| crystal | system | method | remark | quadrupole coupling C_Q of ¹⁷O [MHz] | field-gradient asymmetry η |
|---|---|---|---|---|---|
| amorphous InGaZnO₄ | O atom (bonded to 2 In and 2 Zn; 3.98 Å from the defect) at interstitial H (charge -1; as a hydroxyl; nearest metals Zn at 2.4 Å, Zn at 2.5 Å, Ga at 2.5 Å, Ga at 2.5 Å and In at 2.8 Å) | r2SCAN | such values missed their lab check; a learned potential made the glass; metals trap two of the electrons, and in HSE06 such forms are almost never as stable as charge +1 | 3.46 | 0.30 |